First-principles data

At the rev-vdW-DF2 level, the reaction Co(tmeda)Cl2* → Co(tmeda)Cl* + Cl* on Si-terminated CoSi2(111) (tmeda: tetramethylethylenediamine) (remark: this method puts whole depositions too far uphill) shows a reaction energy with each species adsorbed separately of -0.58 eV.
At the HSE06-D3(BJ)//r²SCAN+rVV10 level, the reaction CH3* + H* → CH4(g) (recombinative desorption) at two bonded surface atoms (In-CH3 and P-H) on otherwise unpassivated InP(110) surface (1.47 nm² cell) (remark: not checked against measurements) shows an overall reaction energy, products separated of -0.02 eV, a reaction energy ΔE before by-product desorption, products adsorbed of -0.27 eV and an E_des (product) of 0.25 eV.
At the RPBE//rev-vdW-DF2 level, the reaction Ru(EtCp)(dmpd)* + H* → Ru(dmpd)* + EtCpH* on Ru(10-11) (EtCpH: 1-ethylcyclopentadiene, dmpd: 2,4-dimethylpentadienyl) (remark: this method puts whole depositions too far uphill) shows a reaction energy with each species adsorbed separately of -1.86 eV.
According to r²SCAN on r²SCAN+rVV10 geometries, the reaction Hf-O + H2S → Hf-SH + H-O of one molecule with one Hf-O bond in vitreous HfO2 (at one 2.28 Å bond picked as typical, with the attacked Hf bonded to 8 O, and the leaving O to 4 Hf at angles of 90°, 97° and 100° to the bond) (remark: the same calculation in r2SCAN+rVV10 missed its lab check on reaction energies; a learned potential made the glass; other bonds change too; the search is unsure in glasses with a metal; the molecule falls apart with no barrier; includes a lasting rearrangement of the glass) has a reaction energy relative to the gas-phase molecule and the pristine glass (negative = exothermic) of 4.87 eV.
At the r²SCAN+rVV10//rev-vdW-DF2 level, CH3CHCHC(CH3)O* → CH3CCHC(CH3)O* + H* on the Al-terminated Ni2Al3(10-11) surface (remark: not checked against measurements) shows a reaction energy with each species adsorbed separately of 0.41 eV.
At the ωB97M-V//r²SCAN+rVV10 level, the ligand transfer F* + AlCl2(CH3) → Cl* + AlFCl(CH3), which hands Cl to a top Mg atom (originally bonded to 5 F) on (110) surface of MgF2 (1.58 nm² cell) (remark: not checked against measurements; the ligand ends on another atom) shows a ΔEr from the lowest-energy bound state found to the separated products of 2.51 eV.
At the rev-vdW-DF2 level, the reaction AlH(CH3)F* → AlHF* + CH3* on Al/Ru-terminated RuAl(110) (remark: this method puts whole depositions too far uphill) shows a reaction energy with each species adsorbed separately of -0.21 eV.
According to RPBE//rev-vdW-DF2, the reaction Cu(dmap)* → Cu(CH3N(CH2)CH2CH(CH3)O)* + H* on Al/Cu-terminated θ-CuAl2(101) (dmap: 1-dimethylamino-2-propoxide) (remark: this method puts whole depositions too far uphill; the surface itself rearranges) has a reaction energy with each species adsorbed separately of 0.36 eV.
At the PBE0-D3(BJ) on r²SCAN+rVV10 geometries level, the reaction Se-Se + H2O → Se-OH + H-Se of one molecule with one Se-Se bond in vitreous As2Se3 (at one 2.37 Å bond picked as typical, with the attacked Se bonded to 1 Se and 1 As, and the leaving Se to 1 Se and 1 As at an angle of 101° to the bond) (remark: the same calculation in r2SCAN+rVV10 missed its lab check on reaction energies; a learned potential made the glass) shows a reaction energy relative to the gas-phase molecule and the pristine glass (negative = exothermic) of 1.14 eV.
According to optB88-vdW//rev-vdW-DF2, the reaction Ti(N(CH3)2)2Cl2* + SiCl3* → Ti(N(CH3)2)2Cl* + SiCl4* on Si-terminated C49-TiSi2(021) (axes a < c < b) (remark: this method puts whole depositions too far uphill) has a reaction energy with each species adsorbed separately of 0.79 eV.
According to r²SCAN+rVV10//rev-vdW-DF2, the elementary step CHCHCCHCCH* + * → CHCCHCCH* + CH* on Ir(100) (remark: not checked against measurements) has a reaction energy with each species adsorbed separately of -0.26 eV.
According to r²SCAN+rVV10//rev-vdW-DF2, the reaction Hf(N(CH3)2)(NH2)(Cp)* → Hf(NH2)(Cp)* + N(CH3)2* on Hf/N-terminated HfN(100) (remark: this method puts whole depositions too far uphill) has a reaction energy with each species adsorbed separately of 0.38 eV.
According to r²SCAN+rVV10//rev-vdW-DF2, the reaction CHNH* → CH* + NH* on Al-terminated NiAl(100) (remark: not checked against measurements) has a reaction energy with each species adsorbed separately of -0.11 eV.
According to optB88-vdW//rev-vdW-DF2, the reaction Al(iPr-amd)I* → AlI* + iPr-amd* on Al/Cu-terminated η2-CuAl(001) (axes b < c < a) (iPr-amd: N,N'-diisopropylacetamidinate) (remark: this method puts whole depositions too far uphill) has a reaction energy with each species adsorbed separately of 0.24 eV.
At the optB88-vdW//rev-vdW-DF2 level, the reaction Cu(P(CH3)3)(Cp)* → Cu(cyclo[CCHCHCHCH])(P(CH3)3)* + H* on Cu(111) (remark: this method puts whole depositions too far uphill; an adsorbate's ring lies on the surface, and has nearly left its metal) shows a reaction energy with each species adsorbed separately of 0.17 eV.
According to rev-vdW-DF2, the surface reaction AlH2(CH3)* → AlH(CH3)* + H* on aluminum-terminated D023-ZrAl3(110) (remark: this method puts whole depositions too far uphill) has a reaction energy with each species adsorbed separately of 0.17 eV.